Calculated properties

PtSi deposition on the Si-terminated (011) face of PtSi (indexed with b < a < c) by thermal ALD with successive exposures to PtF6 and Si3H8 (doses: 10 Pa for 2 s then 100 Pa for 10 s, with 5 s purges) was studied in a mean-field microkinetic model on r²SCAN+rVV10//rev-vdW-DF2 (worse than guessing on published processes) (remark: this model missed its lab check; some by-products' volatility is assumed; saturation is unsure, as dense layers rebuild the surface; self-limited growth, off the film's composition), where its net Pt growth per cycle (100 °C) equals 3.6 atoms/nm² and its net Si growth per cycle (100 °C) equals 0.00 atoms/nm².